According to PBE+D3(BJ), Ta$_2$Mo$_2$O$_{11}$ (No. 166) has a formation energy of -2.4 eV per atom.